## Zn2MgGdN16H32Cl8 (P2/m, No. 10)
r²SCAN+rVV10 results
average volume per atom: 9.8 A^3/atom